First-principles data

| Formula | Space group | System | Theory | Remark | Specific surface energy [J/m²] |
|---|---|---|---|---|---|
| InNb3O9(10-2) slab | P21, No. 4 | - | r2SCAN+rVV10 | - | 1.03 |
| D8m pentavanadium trisilicide(211) slab | - | - | r2SCAN meta-GGA | - | 2.61 |
| B2 ScIr(210) slab | - | - | r2SCAN meta-GGA | - | 2.36 |
| Li2MgCl4(001) slab | Imma, No. 74 | - | r2SCAN meta-GGA | - | 0.32 |
| TaPd5(010) slab | Cmmm, No. 65 | - | r2SCAN meta-GGA | - | 1.38 |
| Zr2NiCu | P21/m | (111) surface, no spin | r2SCAN meta-GGA | - | 1.78 |
| MgPd2Sn2(01-11) slab | P-3m1, No. 164 | - | r2SCAN meta-GGA | - | 0.89 |
| Co7Ge | Pmm2 | (010) surface | r2SCAN meta-GGA | - | 1.94 |
| xenotime-type dysprosium arsenate(100) slab | - | - | r2SCAN meta-GGA | - | 0.73 |
| LaPd2Al2(113) slab | P4/nmm, No. 129 | - | r2SCAN meta-GGA | - | 1.31 |
| MoF3 | R-3c | (11-26) surface | r2SCAN meta-GGA | may be polar | 0.98 |
| Ag3Pb2Cl7(11-2) slab | Cm, No. 8 | - | r2SCAN+rVV10 | - | 0.42 |